Simulation summary

C10H8N2O4S (space group P-1)
functional: r2SCAN+rVV10
elastic constant (C11): 19.5 GPa
elastic constant (C12): 11.4 GPa
elastic constant (C13): 12.5 GPa
elastic constant (C22): 25.9 GPa
elastic constant (C23): 20.4 GPa
elastic constant (C33): 49.1 GPa

AgCN4H4 (space group P-1)
functional: r2SCAN+rVV10
elastic constant (C45): -0.1 GPa
elastic constant (C46): -0.2 GPa
elastic constant (C56): -3.4 GPa

Pt7Al (space group Fm-3m, #225)
functional: DFT (r2SCAN)
elastic constant (C11): 332 GPa
elastic constant (C12): 221 GPa
elastic constant (C44): 76.3 GPa

Nb2V2C3 (space group C2/m)
functional: DFT (r2SCAN)
elastic constant (C46): -26.4 GPa

Rb2HgSiTe4 (space group I-42m, #121)
functional: r2SCAN+rVV10
elastic constant (C11): 33.8 GPa
elastic constant (C12): 13.6 GPa
elastic constant (C13): 10.2 GPa
elastic constant (C33): 55.1 GPa
elastic constant (C44): 9.2 GPa
elastic constant (C66): 9.4 GPa

AgB3O5 (space group Pna21, #33)
functional: DFT (r2SCAN)
elastic constant (C11): 136 GPa
elastic constant (C12): 69.9 GPa
elastic constant (C13): 105 GPa
elastic constant (C22): 249 GPa
elastic constant (C23): 89.7 GPa
elastic constant (C33): 120 GPa

Ca2Pt6SiB (space group R-3m, #166)
functional: DFT (r2SCAN)
elastic constant (C11): 241 GPa
elastic constant (C12): 99.8 GPa
elastic constant (C13): 136 GPa
elastic constant (C33): 214 GPa
elastic constant (C44): 57.8 GPa
elastic constant (C14): -22.9 GPa

SmCoGa2 (space group Cmmm, #65)
functional: DFT (r2SCAN)
elastic constant (C11): 177 GPa
elastic constant (C12): 56.1 GPa
elastic constant (C13): 48.6 GPa
elastic constant (C22): 187 GPa
elastic constant (C23): 73.8 GPa
elastic constant (C33): 137 GPa

C26H16N4O4 (space group P-1)
functional: r2SCAN+rVV10
elastic constant (C45): 3.0 GPa
elastic constant (C46): 0.8 GPa
elastic constant (C56): 0.2 GPa

MnAsS4 (space group C2/m)
functional: r2SCAN+rVV10
elastic constant (C46): -8.2 GPa

CaMnO(BO3) (space group Pnma, #62)
functional: r2SCAN+U
elastic constant (C11): 158 GPa
elastic constant (C12): 51.4 GPa
elastic constant (C13): 87.4 GPa
elastic constant (C22): 229 GPa
elastic constant (C23): 114 GPa
elastic constant (C33): 298 GPa

Au5Zn2Al2 (space group C2/m)
functional: DFT (r2SCAN)
elastic constant (C44): 9.9 GPa
elastic constant (C55): 35.1 GPa
elastic constant (C66): 36.1 GPa
elastic constant (C15): 10.4 GPa
elastic constant (C25): -16.4 GPa
elastic constant (C35): -11.3 GPa

Y2Mo2C3 (space group C2/m, #12)
functional: DFT (r2SCAN)
elastic constant (C11): 289 GPa
elastic constant (C12): 102 GPa
elastic constant (C13): 121 GPa
elastic constant (C22): 286 GPa
elastic constant (C23): 63.4 GPa
elastic constant (C33): 365 GPa

ErCr2Si2 (space group I4/mmm, #139)
functional: DFT (r2SCAN)
elastic constant (C11): 158 GPa
elastic constant (C12): 82.1 GPa
elastic constant (C13): 57.9 GPa
elastic constant (C33): 227 GPa
elastic constant (C44): 88.7 GPa
elastic constant (C66): 74.5 GPa

LaNiPO (space group P4/nmm, #129)
functional: DFT (r2SCAN)
elastic constant (C11): 213 GPa
elastic constant (C12): 47.0 GPa
elastic constant (C13): 73.2 GPa
elastic constant (C33): 130 GPa
elastic constant (C44): 43.5 GPa
elastic constant (C66): 51.1 GPa

Y3Mg2RhPt2Zn (space group Amm2, #38)
functional: DFT (r2SCAN)
elastic constant (C44): 32.1 GPa
elastic constant (C55): 44.7 GPa
elastic constant (C66): 43.8 GPa

La2Pd4Ge3P (space group P-4m2, #115)
functional: DFT (r2SCAN)
elastic constant (C11): 160 GPa
elastic constant (C12): 82.7 GPa
elastic constant (C13): 102 GPa
elastic constant (C33): 163 GPa
elastic constant (C44): 40.5 GPa
elastic constant (C66): 29.8 GPa

Li4PdSnO6 (space group C2, #5)
functional: DFT (r2SCAN)
elastic constant (C46): -21.7 GPa

RuIr5B4 (space group C2/m, #12)
functional: DFT (r2SCAN)
elastic constant (C44): 122 GPa
elastic constant (C55): 114 GPa
elastic constant (C66): 184 GPa
elastic constant (C15): 98.5 GPa
elastic constant (C25): 6.8 GPa
elastic constant (C35): -82.3 GPa

Ca8Au2In (space group C2/m, #12)
functional: DFT (r2SCAN)
remark: elastically unstable
elastic constant (C44): 14.6 GPa
elastic constant (C55): 18.9 GPa
elastic constant (C66): -1.9 GPa
elastic constant (C15): -3.3 GPa
elastic constant (C25): 3.2 GPa
elastic constant (C35): 0.9 GPa

C9H12N2O3 (space group P-1, #2)
functional: r2SCAN+rVV10
elastic constant (C11): 31.0 GPa
elastic constant (C12): 8.4 GPa
elastic constant (C13): 12.1 GPa
elastic constant (C22): 24.7 GPa
elastic constant (C23): 12.1 GPa
elastic constant (C33): 20.5 GPa

CeNi5 (space group P6/mmm, #191)
functional: DFT (r2SCAN)
elastic constant (C11): 245 GPa
elastic constant (C12): 124 GPa
elastic constant (C13): 103 GPa
elastic constant (C33): 313 GPa
elastic constant (C44): 72.5 GPa

Bi(SO4)F (space group C2/m, #12)
functional: DFT (r2SCAN)
elastic constant (C46): -3.1 GPa

Mg3Au4In7 (space group C2/m, #12)
functional: DFT (r2SCAN)
elastic constant (C46): -4.0 GPa

C7H4AgNO2S2 (space group P21/c)
functional: r2SCAN+rVV10
elastic constant (C46): 4.3 GPa

Mn2S3 (space group R-3)
functional: DFT (r2SCAN)
elastic constant (C11): 112 GPa
elastic constant (C12): 37.6 GPa
elastic constant (C13): 24.4 GPa
elastic constant (C33): 71.0 GPa
elastic constant (C44): 23.2 GPa
elastic constant (C14): 2.0 GPa

Sr4P2O (space group Cmce, #64)
functional: r2SCAN+rVV10
elastic constant (C44): 34.7 GPa
elastic constant (C55): 50.8 GPa
elastic constant (C66): 32.4 GPa

LuFe2O4 (space group C2/m, #12)
functional: r2SCAN+U
elastic constant (C11): 251 GPa
elastic constant (C12): 133 GPa
elastic constant (C13): 133 GPa
elastic constant (C22): 257 GPa
elastic constant (C23): 126 GPa
elastic constant (C33): 223 GPa

Na2Si3O7 (sodium trisilicate) (space group C2/c, #15)
functional: DFT (r2SCAN)
elastic constant (C46): 12.4 GPa

Ba2Ag3Au (space group Fmmm, #69)
functional: DFT (r2SCAN)
elastic constant (C11): 43.3 GPa
elastic constant (C12): 26.3 GPa
elastic constant (C13): 26.3 GPa
elastic constant (C22): 75.4 GPa
elastic constant (C23): 45.1 GPa
elastic constant (C33): 75.8 GPa

wurtzite-stannite copper zinc germanium sulfide
functional: DFT (r2SCAN)
elastic constant (C11): 133 GPa
elastic constant (C12): 61.3 GPa
elastic constant (C13): 45.9 GPa
elastic constant (C22): 132 GPa
elastic constant (C23): 46.9 GPa
elastic constant (C33): 168 GPa

Cu3Au4Zn (space group I4/mmm, #139)
functional: DFT (r2SCAN)
elastic constant (C11): 196 GPa
elastic constant (C12): 116 GPa
elastic constant (C13): 148 GPa
elastic constant (C33): 155 GPa
elastic constant (C44): 63.5 GPa
elastic constant (C66): 14.5 GPa